{"compound": "W (110), bare", "system": "HfI4 adsorbed on a full inhibitor layer of trimethoxy(propyl)silane (bound by Si(nPr)(OMe)3 → SiC5H13O2* + CH2O* + ½ H2; 2.0 per nm²), less one molecule per cell,, surface cell area 1.48 nm²", "method": "r2SCAN+rVV10", "remark": "the reference layer relaxed to a lower form", "shortest I–W distance between the molecule and the surface (I in the molecule, W in the surface) [Å]": 2.85, "shortest Hf–W distance between the molecule and the surface (Hf in the molecule, W in the surface) [Å]": 2.79, "precursor Hf height above the top non-hydrogen atom of the undisturbed layer [Å]": -2.9, "net QTAIM (Bader) charge of the adsorbed species [e]": -0.50}